Crystal & Space group & System & Theory & Remark & Result \\
\hline
Mg25SnSe27 & Cm & interstitial Li & r2SCAN+rVV10 & may include the filling of a band & binding energy for single-Li insertion 2.59 eV; voltage on addition of one Li atom 2.59 V \\
ζ-V₂O₅ & - & lithium interstitial defect (Liᵢ) & r²SCAN & may include the filling of a band & binding energy for single-Li insertion 4.00 eV; voltage on addition of one Li atom 4.00 V \\
HfMg₂Te₄ & Cmmm & lithium interstitial defect (Liᵢ) & r2SCAN+rVV10 & may include the filling of a band & binding energy for single-Li insertion 1.04 eV; voltage on addition of one Li atom 1.04 V \\
Sn₃Mg₂Se₈ & P2₁3 & lithium interstitial defect (Liᵢ) & r2SCAN+rVV10 & may include the filling of a band & binding energy for single-Li insertion 2.05 eV; voltage on addition of one Li atom 2.05 V \\
SnMg₂Te₄ & I4̄ & lithium interstitial defect (Liᵢ) & r2SCAN+rVV10 & may include the filling of a band & binding energy for single-Li insertion 1.20 eV; voltage on addition of one Li atom 1.20 V \\
Wadsley–Roth VNb₉O₂₅ & - & lithium interstitial defect (Liᵢ) & r²SCAN & may include the filling of a band & binding energy for single-Li insertion 2.11 eV; voltage on addition of one Li atom 2.11 V \\
SiB₃₁P₃₂ & P4̄3m & lithium interstitial defect (Liᵢ) & r2SCAN+rVV10 & - & binding energy for single-Li insertion -1.84 eV; voltage on addition of one Li atom -1.84 V; relaxation volume of one Li interstitial 5.5 Å^3; ΔM_tot of the cell on adding one Li atom 0.00 Bohr magnetons \\